Computed values

Within r2SCAN, BaCuF₄ (Cmc2₁) is found to have an electron mass (along c) of 2.5 m_e.